First-principles data

compound & space group & theory & remark & result \\
\hline
Dy4O5S & P-3m1 & G0W0 with the Bethe-Salpeter equation (from r²SCAN) & 4f levels left out & lowest direct exciton energy (G0W0+BSE) 4.80 eV; calculated exciton binding energy included in the optical gap 0.37 eV \\
Li2Mg5In2O9 & Cm & G0W0 with the Bethe-Salpeter equation (from r²SCAN) & - & lowest direct exciton energy (G0W0+BSE) 5.34 eV; calculated exciton binding energy included in the optical gap 0.39 eV \\
rock-salt zinc sulphide & Fm-3m & G0W0 with the Wannier-Mott model (from r²SCAN) & - & lowest direct exciton energy (G0W0+BSE) 3.48 eV \\
Sc3RhS6 & R3 & G0W0 with the Bethe-Salpeter equation (from r²SCAN) & - & lowest direct exciton energy (G0W0+BSE) 1.79 eV; calculated exciton binding energy included in the optical gap 0.13 eV \\
W3Te2Se4 & Cm & G0W0 with the Wannier-Mott model (from r²SCAN) & with the binding by the Wannier-Mott model & lowest direct exciton energy (G0W0+BSE) 1.64 eV \\
AgCdVO4 & Pnma & G0W0 with the Bethe-Salpeter equation (from r²SCAN) & - & lowest direct exciton energy (G0W0+BSE) 3.17 eV \\
rock-salt beryllium oxide & - & G0W0 with the Bethe-Salpeter equation (from r²SCAN) & - & lowest direct exciton energy (G0W0+BSE) 11.36 eV; calculated exciton binding energy included in the optical gap 0.64 eV \\
BaTm2Se4 & Pnma & G0W0 with the Wannier-Mott model (from r²SCAN) & - & lowest direct exciton energy (G0W0+BSE) 2.67 eV \\
Mg4CdO5 & C2/m & G0W0 with the Bethe-Salpeter equation (from r²SCAN) & - & lowest direct exciton energy (G0W0+BSE) 5.45 eV; calculated exciton binding energy included in the optical gap 0.51 eV \\
Sb2O(SO4)(TeO3) & P-1 & G0W0 with the Bethe-Salpeter equation (from r²SCAN) & - & lowest direct exciton energy (G0W0+BSE) 4.92 eV; calculated exciton binding energy included in the optical gap 0.85 eV \\
Ca3Cd2O5 & C2/m & G0W0 with the Bethe-Salpeter equation (from r²SCAN) & - & lowest direct exciton energy (G0W0+BSE) 3.75 eV; calculated exciton binding energy included in the optical gap 0.26 eV \\
MgZnO2 & P4/mmm & G0W0 with the Bethe-Salpeter equation (from r²SCAN) & - & lowest direct exciton energy (G0W0+BSE) 5.25 eV; calculated exciton binding energy included in the optical gap 0.24 eV \\
SiC & I4cm & G0W0 with the Wannier-Mott model (from r²SCAN) & with the binding by the Wannier-Mott model & lowest direct exciton energy (G0W0+BSE) 3.94 eV \\
Se4O7 & P21 & G0W0 with the Bethe-Salpeter equation (from r²SCAN) & - & lowest direct exciton energy (G0W0+BSE) 3.01 eV; calculated exciton binding energy included in the optical gap 1.07 eV \\
ilmenite-type zinc metasilicate & R-3 & G0W0 with the Bethe-Salpeter equation (from r²SCAN) & - & lowest direct exciton energy (G0W0+BSE) 6.73 eV; calculated exciton binding energy included in the optical gap 0.38 eV \\
Sr2Si3O8 & P21 & G0W0 with the Bethe-Salpeter equation (from r²SCAN) & - & lowest direct exciton energy (G0W0+BSE) 7.01 eV; calculated exciton binding energy included in the optical gap 0.80 eV \\